Computed values

Formula  Symmetry  Case  Functional  Near-Fermi-level density of states (DOS, window half-width ≈ 0.4 eV) [states/eV per atom]
Ni3Ta  Pm-3n, no. 223  Cu_Ni, sublattice concentration 1/24  OFR2  0.833
VMoS3Se  -  I_S (site 2 of 3) in a sheet, doped with 5.56% iodine  r2SCAN meta-GGA  0.463
TaSn3S8  P2/m  P substituting for S (site 1 of 4), 1 in 16  HSE12s  0.243
Ga2PdRhLa  I-4m2, no. 119  Li_Pd, sublattice concentration 1/5  DFT (PBEsol)  0.652